DFT results

AlIn<sub>2</sub>PAs<sub>2</sub> (P3m1, no. 156), neutral In<sub>As</sub> defect (site 2 of 4), 48 atoms/cell
functional: r²SCAN
calculated gap between the highest occupied and lowest unoccupied levels: 0.000 eV

ordered Zr<sub>0.5</sub>Ti<sub>0.5</sub>Pd(1 1 0) surface (P4/mmm, no. 123), 6.5 Å slab
functional: HSE06
WF: 3.82 eV

TiTa<sub>3</sub>C<sub>3</sub>Si (Cm, no. 8)
functional: HSE06
N(E) within ~0.4 eV of E<sub>F</sub>: 0.256 states/eV per atom

K<sub>6</sub>AsBi(11-20) surface (P-6m2, no. 187), 5.9 Å slab
functional: r²SCAN
calculated bandgap energy: 0.24 eV